Simulation summary

We ran r²SCAN+rVV10 on cubic BaZrO<sub>3</sub>(100) covered by pyrite-type PtAs<sub>2</sub>(100) and found that its work of separation per unit area is 0.81 J m⁻², its smallest cross-interface atomic separation is 1.85 angstrom and its interfacial dipole shift is 1.90 eV.
We ran r²SCAN+rVV10 on NiAl(110) on a fluorite-type NiSi<sub>2</sub>(110) substrate and found that its interface separation energy is 2.67 J m⁻², its interfacial work of adhesion (bounded above by 2γ of the metal) is 2.67 J m⁻², its contact angle is 70 ° and its separation between the metal and substrate slabs is 1.97 angstrom.